{"compound": "diamond cubic Si", "space_group": "Fd-3m, No. 227", "system": "Zr_i, charge +2, spin 1, about C3v symmetry, nucleus: Si with 4 Si at 2.35 to 2.36 Å, 5.97 Å from the atom with the most spin, mean of 3 alike", "method": "HSE06", "remark": "the isotropic part lacks core polarization", "²⁹Si isotropic hyperfine coupling constant [MHz]": -5.65, "²⁹Si dipolar hyperfine coupling T (A∥ = a_iso + 2T) [MHz]": -0.29}
{"compound": "4H-SiC", "system": "Va_C-Si_C, 4H polytype, charge +1, spin 1/2, on the quasi-cubic site of C and the quasi-cubic site of C, about C1 symmetry, nucleus: Si with 3 C at 1.84 to 1.88 Å, with the most spin", "method": "DD-PBE0 on HSE06 geometries", "remark": "the isotropic part lacks core polarization", "²⁹Si isotropic hyperfine coupling constant [MHz]": -120, "²⁹Si dipolar hyperfine coupling T (A∥ = a_iso + 2T) [MHz]": -23.8}